DFT results

According to rev-vdW-DF2, BH2N(C(CH3)(NCH3))(CH3) adsorbed on Ir(111) (remark: a bond is so stretched that an adsorbate may be little more than its pieces; some starts fell apart, so it may be short-lived) has a change in zero-point energy upon adsorption of -0.03 eV, a net Bader charge of the adsorbate of -0.22 e, an adsorption-induced work function change at a coverage of one adsorbate per 1.03 nm² of -1.41 eV and a highest harmonic wavenumber of the adsorbate of 3048 cm⁻¹.